First-principles data

* bare C54-TiSi2(001), reaction MoCl5 → MoCl4* + Cl* at a full inhibitor layer of bis(dimethylamino)dimethylsilane (bound by SiMe2(NMe2)2 → SiC4H12N* + C2H6N*; 1.3 per nm²), 1.57 nm² cell, gas at 10 Pa: transition-state theory on optB88-vdW//r2SCAN+rVV10 (remark: not checked against measurements; from a constrained structure, not a true saddle; the inhibitors move aside, over an unknown barrier; the slab has a lower form; with estimated vibrations) kB T² d ln k/dT for the reaction from the adsorbed state at 400 °C 0.25 eV, common logarithm of the forward reaction rate coefficient (per second, from the adsorbed state) at 400 °C 11.3, lg(rf / s⁻¹) per site, reverse reaction excluded, T = 400 °C 4.1
* amorphous SiO2 surface with an OH density of 4.1 nm⁻², reaction O-H* + Mo(MeCp)(CO)2(NO) → O-Mo(CO)2(NO)* + MeCpH (Mo(MeCp)(CO)2(NO) = dicarbonyl(methylcyclopentadienyl)(nitrosyl)molybdenum) at a full inhibitor layer of bis(dimethylamino)dimethylsilane (bound by SiMe2(NMe2)2 + H* → SiC4H12N* + C2H7N; 2.1 per nm²), less one molecule per cell,, lateral cell area: 1.45 nm²: r2SCAN+rVV10 (remark: not checked against measurements; a higher saddle may lie on the way; an unconfirmed saddle; one patch of a glass that a learned potential made; the reference layer relaxed to a lower form; the slab has a lower form) energy of the transition state with respect to the separated reactants 0.97 eV, barrier height measured from the adsorbed state 1.74 eV, ΔETS, inhibited minus uninhibited surface, each at its best site 0.34 eV
* clean TiN(100) surface, tricarbonyl(trimethylenemethane)ruthenium adsorbed on a full inhibitor layer of p-toluidine (bound by toluidine → C7H8N* + ½ H2; 5.6 per nm²), lateral cell area: 1.78 nm²: rev-vdW-DF2//r2SCAN+rVV10 (remark: not checked against measurements; its electronic state is in doubt) molecular adsorption energy (negative if bound) -0.31 eV
* bare Pt(111), MoO2Cl2 adsorbed on a full inhibitor layer of pyridine (bound by pyridine → C5H4N* + ½ H2; 4.2 per nm²), 1.67 nm² cell: optB88-vdW//r2SCAN+rVV10 (remark: not checked against measurements; the adsorbed precursor is ionized, so this holds only at about one per cell) molecular adsorption energy (negative if bound) -1.05 eV
* bare Cu(111) surface, reaction Al(iBu)3 → Al(iBu)2* + iBu* (Al(iBu)3 = triisobutylaluminium) at a full inhibitor layer of aniline (bound by aniline → C6H6N* + ½ H2; 5.4 per nm²), less one molecule per cell,, 1.48 nm² slab cell, gas phase at 10 Pa: transition-state theory on optB88-vdW//r2SCAN+rVV10 (remark: not checked against measurements; a surface atom is drawn up, over an unknown barrier; from a constrained structure, not a true saddle; the final products' energy is unknown; with estimated vibrations) log10 of the site-normalised net rate (s⁻¹) at 150 °C, parallel reactions not considered -17.2, log10 of the site-normalised net rate (s⁻¹) at 250 °C, parallel reactions not considered -14.4, log10 of the site-normalised net rate (s⁻¹) at 350 °C, parallel reactions not considered -12.4
* a-Si3N4 surface bearing 4.3 NH2 groups and 4.3 NH groups per nm², bis(1-dimethylamino-2-propoxo)nickel adsorbed, lateral cell area: 2.33 nm²: r2SCAN+rVV10 (remark: a lower, reacted state exists; one patch of a glass that a learned potential made; the slab has a lower form) adsorption-induced change in cell dipole moment, positive with the positive end outward 0.28 e Å, ZPE correction to the adsorption energy 0.05 eV, harmonic adsorption entropy at 250 °C and 1 bar -206 J/(mol K)
* bare Ru(0001) surface, reaction CoCp2 → C10H9Co* + H* (by C-H scission; CoCp2 = bis(cyclopentadienyl)cobalt) at a full inhibitor layer of butanethiol (bound by BuSH → C4H9S* + ½ H2; 5.7 per nm²), less one molecule per cell,, 1.57 nm² slab cell, gas phase at 10 Pa: transition-state theory on r2SCAN+rVV10 (remark: not checked against measurements; the inhibitors move aside, over an unknown barrier; with estimated vibrations) kB T² d ln k/dT for the reaction from the adsorbed state at 250 °C 0.71 eV, log10(A / s⁻¹) for the reaction from the adsorbed state at 250 °C 11.7, common logarithm of the forward reaction rate coefficient (per second, from the adsorbed state) at 250 °C 4.9, log10 of the reverse rate constant in s⁻¹ at 250 °C 6.0, log10 of the reaction probability at 250 °C -7.5
* amorphous HfO2 surface with an OH density of 6.7 nm⁻², reaction Hf(NEtMe)4 → HfC12H32N4(H)* (in which the surface's O-H bond parts, with what it took from the surface in brackets; Hf(NEtMe)4 = tetrakis(ethylmethylamido)hafnium) at a full inhibitor layer of (dimethylamino)trimethylsilane (bound by SiMe3(NMe2) + H* → SiC3H9* + C2H7N; 2.5 per nm²), 1.19 nm² slab cell, gas phase at 10 Pa: transition-state theory on rev-vdW-DF2//r2SCAN+rVV10 (remark: not checked against measurements; a product has no bond to the surface, and might desorb; an unconfirmed saddle; one patch of a glass that a learned potential made; with estimated vibrations) log10 of the reverse rate constant in s⁻¹ at 250 °C 12.3